DFT results

alpha-NiMoO4
functional: r²SCAN+U
remark: the magnetic order is undecided
net spin moment: 0.3 Bohr magnetons per atom

orthorhombic Zr2Cu2Al(010) slab (Cmmm)
functional: DFT-r2SCAN
surface formation energy: 1.9 J m-2

tetragonal SrCu2As2 (I4/mmm)
functional: DFT-r2SCAN
net spin moment: 0.0 Bohr magnetons per atom

tetragonal Ba7SrTi8O24 (I4mm), H interstitial
functional: a hydrogen-like model (on r²SCAN's band mass)
remark: a hydrogen-like estimate
donor transition level below the conduction band minimum: 0.00 eV
depth of the defect's deepest level from the nearer band edge: 0.00 eV

tetragonal MnFe3Al4(211) slab (I4/mmm)
functional: DFT-r2SCAN
surface formation energy: 1.9 J m-2

rhombohedral Sr2RhZn (R3m)
functional: DFT-r2SCAN
cell volume per atom: 33 Å³ per atom

hexagonal TiFeGe (P-62m)
functional: DFT-r2SCAN
E_form: -0.5 eV per atom

cubic YCu3O4 (Pm-3n)
functional: DFT-r2SCAN
E_form: -1.6 eV per atom

SnSe3 (Cmcm), (100) surface
functional: r²SCAN+rVV10
remark: perhaps lowered by a distortion
surface formation energy: 0.2 J m-2

triclinic BaHg3Cd8S12 (P1)
functional: HSEsol
net spin moment: 0.0 Bohr magnetons per atom

monoclinic AgAl3As2Te2 (C2)
functional: r²SCAN+rVV10
E_form: -0.4 eV per atom

Ba2ZrS4 (I4/mmm)
functional: r²SCAN+rVV10
E_form: -2.2 eV per atom

tetragonal Ca2Ge7O16 (P-4b2), Ca-site Na
functional: r²SCAN, against HSE06's band edges
acceptor ionization energy: 1.46 eV
depth of the defect's deepest level from the nearer band edge: 1.46 eV

tetragonal Sr2ZnReO6 (I4/m)
functional: DFT-r2SCAN
mass density: 7.01 g cm⁻³
energy above the convex hull of competing phases: 19 meV/atom
energy of cohesion: 5.37 eV per atom
density of states at the Fermi level: 0.25 per eV per atom

Zn2AlPN4 (I-4)
functional: DFT-HSE06
cell volume per atom: 10 Å³ per atom

orthorhombic NbReSi(111) slab (Pnma)
functional: DFT-r2SCAN
surface formation energy: 2.4 J m-2

triclinic Ga2Si3O8 (P-1)
functional: DFT-r2SCAN
cell volume per atom: 14 Å³ per atom

cubic ErAgPb(100) slab (F-43m)
functional: DFT-r2SCAN
surface formation energy: 1.0 J m-2

triclinic NbWO5(1-11) slab (P-1)
functional: DFT-r2SCAN
remark: perhaps lowered by a distortion
surface formation energy: 1.0 J m-2

monoclinic CaGe4O9 (C2)
functional: a search for surface states (r²SCAN)
remark: may differ on a face or cut of like energy
calculated Eg(surface, semilocal): 2.89 eV

Cs3SbI (C2/m), (001) surface, sites: 1
functional: the study of adsorption in the RPA (on RPBE's orbitals and r²SCAN+rVV10's structures)
ΔE_ads of CO at the RPA level: -0.07 eV

cubic Ta4Ni2N(111) slab (Fd-3m)
functional: BEEF-vdW, on RPBE's structures
ΔE_ads of H* (DFT, BEEF-vdW): -0.88 eV

orthorhombic ZnAlON (Pca21), O-site F
functional: a hydrogen-like model (on r²SCAN+rVV10's band mass)
remark: a hydrogen-like estimate
HSE06 donor transition level of the dopant below the conduction-band minimum: 0.06 eV
HSE06 trap depth of the deepest defect level, relative to the nearest band edge: 0.06 eV

SrZn2P2 (P-3m1)
functional: DFT-r2SCAN
compression modulus: 70 GPa

monoclinic Ca3Ga2N4 (C2/c)
functional: DD-RSH-CAM
calculated Eg (DD-RSH-CAM): 3.59 eV

rhombohedral KHoTe2(0001) slab (R-3m)
functional: r²SCAN+rVV10
surface formation energy: 0.5 J m-2

Cd2GeTe4 (I-4)
functional: G0W0 with spin-orbit coupling
calculated Eg: 1.2 eV

triclinic Ga2Si2O7 (P-1)
functional: DFT-r2SCAN
mass density: 4.22 g cm⁻³
energy of cohesion: 5.74 eV per atom

monoclinic La2IrZn3 (Cm)
functional: DFT-r2SCAN
net spin moment: 0.0 Bohr magnetons per atom

triclinic Ca35TaN12Te18 (P1)
functional: r²SCAN+rVV10
remark: the magnetic order is undecided
max. atomic moment: 0.14 μ_B
Js: 0.00 T

trigonal CaCd2As2 (P-3m1)
functional: DFT-r2SCAN
compression modulus: 55 GPa

Sr2Al2SiO7 (P21)
functional: DFT-HSE06
net spin moment: 0.0 Bohr magnetons per atom